Simulation summary

RPBE on r2SCAN geometries run on orthorhombic NiSi (Pnma), migration of the vanadium interstitial, c > a > b (remark: not checked against measurements) finished: migration energy along [010] = 2.34 eV, upper bound on the migration barrier within the (001) plane = 2.41 eV, upper bound on the migration barrier for three-dimensional diffusion = 2.49 eV, solution energy at the highest saddle point, relative to bulk V = 3.98 eV, true interstitial energy above the ground-state configuration on a host lattice site = 1.67 eV, migration barrier for purely interstitial diffusion, without occupying a host lattice site = 0.74 eV
RPBE on r2SCAN geometries run on hexagonal CW (P-6m2), vacancy-mediated lanthanum diffusion, substituting for W, as a complex with a vacant W site (remark: not checked against measurements; activation energies built on it missed their lab check) finished: in-plane migration barrier, (001) plane = 5.00 eV, upper bound on the migration barrier for three-dimensional diffusion = 5.00 eV, highest transition-state energy among the impurity hops, referenced to the ground-state impurity–vacancy complex = 1.33 eV
r2SCAN run on diffusion of the pair of substitutional Mg and a vacancy on Si sites along the (211) twin boundary in C11b WSi2 (remark: not checked against measurements) finished: migration barrier along [1-20] = 2.16 eV, migration barrier along [21-5] = 2.16 eV, migration barrier along the easiest direction, referenced to bulk = 1.32 eV
optB86b-vdW on r2SCAN geometries run on hexagonal AlNTi2 (P63/mmc), vacancy-mediated chromium diffusion, substituting for Al, as a complex with a vacant Al site (remark: not checked against measurements; activation energies built on it missed their lab check) finished: in-plane migration barrier, (001) plane = 0.81 eV, highest transition-state energy among the impurity hops, referenced to the ground-state impurity–vacancy complex = 0.71 eV